First-principles data

According to GGA-PBEsol, lateral Hf diffusion within the coincidence-lattice interface of Rh(111) on Ti-terminated TiN(111) (near-coincidence 16:13 cell, rotated through 13.9°, TiN layer under -0.4% and -0.4% in-plane strain) (remark: the same calculation in r2SCAN missed its lab check; an idealized interface; metastable, as the host can rebuild around the defect) has an energy barrier for migration along [-101] of the pair formed by Hf on a Rh site and a Rh vacancy of 1.97 eV and an energy barrier for migration along [1-21] of the pair formed by Hf on a Rh site and a Rh vacancy of 1.97 eV.